{"compound": "YAlN2", "space_group": "P3m1", "method": "DFT (PBEsol)", "elastic constant C13 [GPa]": 113.8, "elastic constant C33 [GPa]": 206.0, "elastic constant C44 [GPa]": 34.95, "Poisson's ratio (Hill average)": 0.360, "longitudinal speed of sound in a polycrystal [km/s]": 6.778, "transverse speed of sound in a polycrystal [km/s]": 3.165}